First-principles data

## Cu2Zn4GeSi (P-6m2)
DFT (LDA) results
remark: doubtful: it includes the strain energy of another functional's geometry
ΔE$_f$: 0.11 eV per atom

## Al$_4$N$_2$PSb (Pm, monoclinic)
BLYP results
atomic volume: 17.1 Å^3/atom

## pentacopper silicide (Cu$_5$Si) (P-62m, hexagonal)
SOGGA11 results
N(E) within ~0.2 eV of E$_F$: 0.353 states/eV per atom

## scheelite-type YVO4 (I41/a)
N12-SX results
computed smallest direct gap: 4.410 eV
experiment: YVO4 (I41/amd): band gap 3.7 eV (host lattice of activated phosphor)

## PdNiAuIn (P-1)
DFT-PBEsol results
atomic volume: 15.3 Å^3/atom

## ordered Hf$_2$Ni$_2$Al$_{0.5}$Ga$_{0.5}$Sb (I-4, tetragonal)
DFT-PBEsol results
remark: doubtful
electron band mass: 0.53 mₑ

## Ba$_2$AgCuP$_2$ (P-6m2, hexagonal)
DFT (LDA) results
ΔE$_f$: -0.79 eV per atom

## Pt$_3$Sn$_4$ (C2/m, monoclinic)
DFT-HSE06 results
ΔE$_f$: -0.58 eV per atom